DFT results

We ran r2SCAN+rVV10 on a trigonal CoLiMg6O18Ta4(10-11) slab (P3, no. 143) (spin-restricted) (remark: may be polar) and found that its surface formation energy is 1.66 J m-2.

We ran r2SCAN+rVV10 on tetragonal Bi4F2OSr8 (I4/mmm, no. 139) and found that its ρ_calc is 5.95 g/cm³, its decomposition energy (negative if stable) is 18 meV/atom and its E_coh per atom is 4.06 eV per atom.

When tetragonal B4GeO14SiSr4 (P-4, no. 81) is calculated with r2SCAN meta-GGA, the formation energy from the elements is -2.87 eV per atom.

When hexagonal LiO2Ta (P63/mmc, no. 194) (temperature: 300) is calculated with Boltzmann equation in r2SCAN, the isotropic average of the lattice thermal conductivity at 300 K at the r2SCAN level is 27.3 W/m·K, the lowest principal lattice thermal conductivity at 300 K from the phonon Boltzmann equation with r2SCAN force constants is 8.03 W/m·K, the κL anisotropy (max/min) at 300 K from the r²SCAN phonon BTE is 4.60, the mean relative phonon linewidth at 300 K (BTE, r2SCAN) is 1.65 % and the fraction of the phonon thermal conductivity carried by interband tunneling at 300 K (r2SCAN BTE) is 0.37 %.

We ran r2SCAN meta-GGA on orthorhombic Ge2ScTh (Pmmn, no. 59) and found that its ρ_calc is 7.73 g/cm³, its decomposition energy (negative if stable) is 146 meV/atom, its E_coh per atom is 5.19 eV per atom and its DOS at EF is 0.62 per eV per atom.

When monoclinic AsGe6Sb3 (Pm, no. 6) is calculated with r2SCAN+rVV10, the atomic volume is 26.7 Å³/atom.

When tetragonal HfN2Sc (P4/mmm, no. 123) is calculated with DFT (PBEsol), the electron-phonon resistivity ρe-ph at 300 K in the lowest-resistivity direction (SOC included) is 8.82 μΩ cm, the resistivity anisotropy ρ_max/ρ_min with SOC is 1.07, the Ziman resistivity ρe-ph at T = 77 K with spin-orbit coupling (SOC) is 0.66 μΩ cm, the temperature coefficient of resistivity (TCR) due to electron-phonon scattering at 300 K, including spin-orbit interaction is 0.480 % per K, the τ_Drude (300 K, SOC) is 11.4 fs and the unscreened plasma energy ħω_p (PBEsol, spin-orbit interaction included) is 6.83 eV.

We ran r2SCAN meta-GGA on tetragonal BCuS4Sr (I-4, no. 82) and found that its ρ_calc is 3.45 g/cm³, its decomposition energy (negative if stable) is 114 meV/atom and its E_coh per atom is 4.27 eV per atom.